Computed values

DFT-r2SCAN predicts that Fe2Na7O6 (P2_1/m) has a largest atomic moment of 3.59 μB, a magnetisation of 0.06 T and a lead of parallel spins over the best other order of -21 meV per magnetic atom.